[r2SCAN+U] Sr5Cr5O14 (space group R-3m, rhombohedral): magnetic moment = 0.00 Bohr magnetons per atom